First-principles data

Zn₄SeS₃ (P4̄3m, No. 215), Zr atom occupying a Zn lattice site (Zr_Zn), ordered alloy by hybrid DFT (HSE06) → 0–0 transition energy for hole capture starting from charge state +1 1.57 eV, relaxation energy for hole capture in charge state +1 0.39 eV, average vibrational quantum for hole capture by a center of charge +1 34 meV, lower-bound Huang-Rhys factor for capture of a hole by the defect with charge +1 11.5, classical activation barrier to radiationless hole capture at a centre of charge +1 0.89 eV, free-to-bound emission peak (radiative hole capture, initial q = +1) 1.18 eV
α-Al2O3 (R-3c), C on O's site next to interstitial H, net spin 0 μB at charge +3 and 1 μB at charge +2, in a metastable form at charge +2 by HISS (remark: it has rearranged away from the named sites; one charge is never the lowest (negative U); the carrier changes its orbital on the way; one vibration describes it poorly; such barriers missed their lab check, and real ones can be far lower) → non-radiative electron-capture barrier by Marcus theory, starting from charge state +3 0.29 eV, classical hole trapping barrier from configuration-coordinate potential energy curves, defect charge +2 before capture 0.00 eV, Marcus-theory energy barrier to hole capture, initial charge +2 0.01 eV
interstitial H near the interface of monoclinic ZrO2(001) on amorphous SiO2, 0.4 Å into the amorphous SiO2 from interface 1, bonded to 1 O at charge +1, bonded to 2 Zr at charge -1 by hybrid DFT (HSE06) (remark: one site in one model; its depth differs with its charge; this method missed its lab check) → trap energy above the monoclinic ZrO₂ valence band, +1/-1 transition 4.25 eV, (+1/-1) charge transition level below the CBM of monoclinic ZrO₂ 0.96 eV, ε(+1/-1) − E_VBM, a-SiO₂ 4.78 eV, energy from the +1/-1 transition level up to the amorphous SiO₂ CBM 2.69 eV
argutite (GeO₂), Sb–vacancy complex (Sb_Ge–V_O), lowest-energy structure taken separately for each charge by hybrid DFT (HSE06) (remark: not checked against measurements) → change in defect formation energy at -1.5% volumetric strain under hydrostatic deformation, charge state +1, Fermi level at the VBM 164 meV, change in defect formation energy at +1.5% volumetric strain under hydrostatic deformation, charge state +1, Fermi level at the VBM -172 meV, ΔE_form (-2% biaxial strain, (001) plane, q = +1, EF at VBM) 312 meV, ΔE_form (+2% biaxial strain, (001) plane, q = +1, EF at VBM) -374 meV, strain-induced shift in formation energy for charge state q = +1 with EF at the valence band maximum, uniaxial stress along [100], ε = -1% 40 meV, strain-induced shift in formation energy for charge state q = +1 with EF at the valence band maximum, uniaxial stress along [100], ε = +1% -57 meV
an extra Y atom in fluorosilicate glass (SiOF) with 7% F, charge +2, Fermi level at mid-gap, mean over cells' lowest sites by HSE06 on r²SCAN geometries (remark: not checked against measurements; the glass is a bond-switching model) → formation energy with μ_Y set to the energy of an isolated Y atom -4.19 eV
SiBr₃Cl on (010)-oriented ScSi with a mixed Sc/Si terminating layer (crystal axes chosen so that c < a < b) by optB88-vdW//rev-vdW-DF2 (remark: the same calculation in rev-vdW-DF2 missed its lab check on binding energies) → harmonic ΔG_ads at 200 °C, 10 Pa -2.20 eV, harmonic ΔG_ads at 300 °C, 10 Pa -1.96 eV, harmonic ΔG_ads at 400 °C, 10 Pa -1.72 eV
MFM capacitor at 0 V (ferroelectric: Pca21 Hf₀.₅Zr₀.₅O₂ (001), both electrodes: Si-terminated CoSi₂ (001)), 8 cation planes thick, ordered alloy, fluorite-type CoSi2 strained to fit the film, abrupt single-domain model, polarization counted from cubic fluorite, with 1/2 O added and 1/2 H added for each outermost cation at its top interface by RPBE on r²SCAN+rVV10 geometries (remark: not checked against measurements; the electrode is strained by up to 5.1%; an electrode reconstructed) → energy per unit area for upward polarization relative to downward 0.33 J m⁻²
diffusion of the Mo self-interstitial along the coincidence interface of tetragonal MoSi2(110) with Ti-terminated TiN(111), commensurate 4:9 interface supercell, rotated 0.1°, TiN strained 0.9%/0.6% by DFT (PBEsol) (remark: the same calculation in r2SCAN missed its lab check; an idealized interface; may depend on the cell's width; the defect's lowest form includes an antisite, and might come apart) → segregation energy relative to the same defect in bulk MoSi₂ (negative = favourable) -2.89 eV
Cu (Fm3̄m, No. 225), (111) cleavage through a layer of substitutional S on Cu sites, 6.03 S atoms/nm² (1 per 3 primitive surface cells), charge-neutral supercell, cleaved between atomic layers 2.06 Å apart by RPBE on rescaled r²SCAN geometries (remark: the same calculation in r2SCAN missed its lab check) → change in relaxed work of separation per S atom (bulk-to-surface segregation energy, negative if embrittling) -1.34 eV, relaxed (W_sep − W_sep,pure)/W_sep,pure -55.1 %
bulk crystalline YF₃ (Pnma), etch reaction YF3(s) + 3 HI(g) → YI3(g) + 3 HF(g) by r²SCAN+rVV10 → overall reaction energy, normalised to the number of atoms removed 5.07 eV
clean (110) surface of GaAs, surface As atom (bonded to 3 Ga, and to Cl of the adsorbate; 0.4 Å below the adsorbate-free surface's top heavy atom) beside reacted Cl2 (split into Cl (on As) and Cl (on Ga)), adsorbate coverage of 0.74 per nm² by PBEsol ΔSCF on r²SCAN+rVV10 geometries (remark: its lab check passed, but had no case like this; its calibration, in a metal, may not carry over; other products may be lower) → As 3d5/2 BE (vs. E_vac of the adsorbate-free surface, one-point calibration to experiment) 46.83 eV
(CH₃)₂NNH₂(ads) → CH₃N(CH₂)NH₂(ads) + H(ads) on Mo(110) at an I precoverage of 5.3 nm⁻², 1.12 nm² surface supercell by rev-vdW-DF2 (remark: the barrier may be too high, as the path starts above the reactants' lowest state) → transition-state C–H bond length for the bond being broken 1.46 Å, ν_imag of the transition state (magnitude, slab frozen) 983 cm-1, q_Bader(ads) at the TS -0.31 e, ZPE correction to Ea,fwd -0.14 eV